First-principles data

Rh7Li (Fm-3m) | HSE06 | lowest optical-branch frequency at the BZ center (negative for an imaginary mode) 124.5 cm-1
SnS2, sheet, -2.4% biaxial strain in its plane | LDA | lowest optical-branch frequency at the BZ center (negative for an imaginary mode) 200.0 cm-1
Cd3SiS2F6 (P-3m1) | SevenNet-l3i5+D3(BJ) (machine-learned potential) | lowest optical-branch frequency at the BZ center (negative for an imaginary mode) -88.23 cm-1
Mg2La2Sb2P (I4/mmm) | PBEsol | lowest optical-branch frequency at the BZ center (negative for an imaginary mode) -48.44 cm-1